First-principles data

Task: estimate the r2SCAN result for Cu3AgZn2 intermetallic (space group C2/m).
Answer: imaginary part of the interband dielectric function at 0.5 eV 105, imaginary part of the interband dielectric function at 0.75 eV 33, imaginary part of the interband dielectric function at 1 eV 11, imaginary part of the interband dielectric function at 1.25 eV 5.4, imaginary part of the interband dielectric function at 1.5 eV 3.1 and imaginary part of the interband dielectric function at 2 eV 1.7

Task: estimate the r2SCAN result for LaRhPdSn intermetallic (space group P-6m2).
Answer: imaginary part of the interband dielectric function at 0.5 eV 82, imaginary part of the interband dielectric function at 0.75 eV 24, imaginary part of the interband dielectric function at 1 eV 15, imaginary part of the interband dielectric function at 1.25 eV 12, imaginary part of the interband dielectric function at 1.5 eV 11 and imaginary part of the interband dielectric function at 2 eV 14

Task: estimate the r2SCAN+rVV10 result for ordered PtTe1.5Se0.5 (space group C2/m).
Answer: imaginary part of the interband dielectric function at 0.5 eV 26, imaginary part of the interband dielectric function at 0.75 eV 33, imaginary part of the interband dielectric function at 1 eV 45, imaginary part of the interband dielectric function at 1.25 eV 38, imaginary part of the interband dielectric function at 1.5 eV 29 and imaginary part of the interband dielectric function at 2 eV 28

Q: What does r2SCAN give for Zn2SiAs3 (space group Imm2)?
A: The imaginary part of the interband dielectric function at 3 eV is 7.9 and the imaginary part of the interband dielectric function at 5 eV is 16.

Task: estimate the r2SCAN result for La2Mg3Ni2Al intermetallic (space group Cm).
Answer: imaginary part of the interband dielectric function at 3 eV 11 and imaginary part of the interband dielectric function at 5 eV 5.0

Q: What does r2SCAN give for BaPdScS3 (barium palladium scandium sulfide) (space group Cmcm)?
A: The imaginary part of the interband dielectric function at 0.5 eV is 11, the imaginary part of the interband dielectric function at 0.75 eV is 11, the imaginary part of the interband dielectric function at 1 eV is 3.1, the imaginary part of the interband dielectric function at 1.25 eV is 1.3, the imaginary part of the interband dielectric function at 1.5 eV is 1.8 and the imaginary part of the interband dielectric function at 2 eV is 2.6.

Q: What does r2SCAN give for Y2ZrAs3 (space group I4/mmm)?
A: The imaginary part of the interband dielectric function at 3 eV is 12 and the imaginary part of the interband dielectric function at 5 eV is 9.1.

Task: estimate the r2SCAN result for Ni3Ge4 (nickel germanide) (space group C2/m).
Answer: imaginary part of the interband dielectric function at 3 eV 15 and imaginary part of the interband dielectric function at 5 eV 12

Task: estimate the r2SCAN result for MgCu5Au7 (space group Imm2).
Answer: imaginary part of the interband dielectric function at 0.5 eV 108, imaginary part of the interband dielectric function at 0.75 eV 59, imaginary part of the interband dielectric function at 1 eV 27, imaginary part of the interband dielectric function at 1.25 eV 15, imaginary part of the interband dielectric function at 1.5 eV 11 and imaginary part of the interband dielectric function at 2 eV 8.5

Q: What does r2SCAN give for Ta3GaN (tantalum gallium nitride) (space group Cmcm)?
A: The imaginary part of the interband dielectric function at 3 eV is 17 and the imaginary part of the interband dielectric function at 5 eV is 9.0.

Q: What does r2SCAN give for Mg2Ir4In2B (magnesium iridium indium boride) (space group I4/mmm)?
A: The imaginary part of the interband dielectric function at 0.5 eV is 28, the imaginary part of the interband dielectric function at 0.75 eV is 14, the imaginary part of the interband dielectric function at 1 eV is 11, the imaginary part of the interband dielectric function at 1.25 eV is 14, the imaginary part of the interband dielectric function at 1.5 eV is 16 and the imaginary part of the interband dielectric function at 2 eV is 16.

Task: estimate the r2SCAN result for Sc4Mg5Ag2 intermetallic (space group P2/m).
Answer: imaginary part of the interband dielectric function at 3 eV 7.4 and imaginary part of the interband dielectric function at 5 eV 6.0